Computed values

MnRh6Al5 in Cmmm, #65, (010) surface plane, film 6.3 angstroms in thickness | MACE-MPA-0 (machine-learned potential) | E_surf 1.93 J/m2
Ti2Mo2CN3 in P3m1, #156, Nb-for-Ti substitution (next to 3 C and 3 N), 1-in-8 replacement | r²SCAN | largest on-site spin moment 0.422 μB
HfTeHI in R3m, #160, neutral Te-on-I antisite defect, 28-atom supercell | r2SCAN+D3(BJ) | calculated largest spacing between adjacent energy levels near the Fermi level 1.738 eV | calculated energy gap between occupied and unoccupied states 0.000 eV
La2ZnO2 in I4/mmm, #139 | r²SCAN | unit cell dimension a 4.149 Å | unit-cell edge length c 12.74 Å
Fr3As in P63/mmc, #194, (0001) surface plane, film 5.7 angstroms in thickness | v2-sregTM | electronic DOS in a window of about ±0.2 eV centered on the Fermi energy 1.015 states/eV per atom
TaNi6Ga in P-6m2, #187, neutral interstitial O atom, 24-atom supercell | r²SCAN | electronic DOS in a window of about ±0.4 eV centered on the Fermi energy 0.549 states/eV per atom
Sr2Pt5Ag5 in Pmmm, #47, Al-for-Pt substitution (next to 5 Ag and 3 Pt), 1-in-10 replacement | DFT-LDA (remark: doubtful: it includes the strain energy of another functional's geometry) | energy of substitution -1.10 eV
Cs3PoSe in P-6, S substituting for Po (site 2 of 2), 1 in 6 | r2SCAN+D3(BJ) | energy of substitution -0.20 eV
Cs3F2Cl in P-3m1, #164, (10-10) surface plane, film 3.8 angstroms in thickness | HSE | calculated band-gap energy 5.35 eV
galena (PbS) in Fm-3m, #225, Mg-for-Pb substitution, 1-in-16 replacement | r2SCAN50 | calculated largest spacing between adjacent energy levels near the Fermi level 2.612 eV | calculated energy gap between occupied and unoccupied states 2.612 eV [measured: undoped PbS (Fm-3m): band gap 0.41 eV (direct)]
alpha-OsP4 in P21/c, #14, Mn-for-Os substitution, 1-in-6 replacement | EV93 | net μ_spin per cell 1 μB | largest on-site spin moment 1.115 μB
PtAuAg2 in P-6m2, #187, (11-20) surface plane, film 8.4 angstroms in thickness | GGA-PBEsol | E_surf 1.48 J/m2
Au2Cu4Sn5Bi in P3m1, neutral Au vacancy (site 1 of 2), 36-atom cell, from the pure elements | r²SCAN | formation energy E_f 1.02 eV
ordered LaTa0.5Nb0.5O4 in P2, #3 | r2SCAN+rVV10 | calculated largest spacing between adjacent energy levels near the Fermi level 3.918 eV | calculated energy gap between occupied and unoccupied states 3.918 eV
HfSn3S2Se6 in P2/m, #10, Te-for-S substitution, 1-in-4 replacement | r2SCAN+rVV10 | energy of substitution 0.83 eV
BeO in P42/mnm, #136, Se-for-Be substitution, 1-in-16 replacement | HSE | unit cell dimension a 4.748 Å | unit-cell edge length c 2.710 Å | ⟨d_NN⟩ (dopant site, 4-fold coordination) 2.115 Å | relative change in volume per atom 7.662 %
Ga2Al4As3Sb3 in Pm, #6 | r²SCAN | unit cell dimension a 7.252 Å | lattice constant b 4.186 Å | unit-cell edge length c 10.27 Å
Ag2SiSeTe2 in Cmc21, (010) surface, 3.7 Å film | HISS | ionisation energy 6.04 eV
Rb2CaBr4 in C2/m, #12, (100) surface plane, film 12.2 angstroms in thickness | HISS | calculated smallest valence-to-conduction band gap at the same k-point 5.733 eV
Sr2MgP2 in Cmc21, #36 | PET-OMat-S (machine-learned potential) | compression modulus 43 GPa
TiAl6 in C2/m, #12, (100) surface plane, film 9.5 angstroms in thickness | GGA-PBEsol | E_surf 1.08 J/m2
L12-ordered Au3Cu, Rh-for-Cu substitution, 1-in-8 replacement | r²SCAN | unit cell dimension a 4.016 Å | ⟨d_NN⟩ (dopant site, 12-fold coordination) 2.857 Å | relative change in volume per atom 0.342 %
CuTiO3 in P-1, #2 | N12 (remark: doubtful) | calculated largest spacing between adjacent energy levels near the Fermi level 1.369 eV
HfTi2Ga2 in P4/mbm, (100) surface, 7.2 Å film | SG4 | electronic DOS in a window of about ±0.2 eV centered on the Fermi energy 1.263 states/eV per atom